Computed values

Within r²SCAN, marcasite-type OsAs$_2$ is found to have a magnetic moment per atom of 0.00 μB per atom. Within HSE06, TlRbO$_2$ (R$\bar{3}$m, #166) is found to have a magnetic moment per atom of 0.00 μB per atom. Within r2SCAN+rVV10, BiTeI (Pnma) is found to have a magnetic moment per atom of 0.00 μB per atom. Pd$_4$Ca$_2$As$_3$ (I$\bar{4}$m2, #119) was studied in r²SCAN, where its magnetic moment per atom equals 0.00 μB per atom.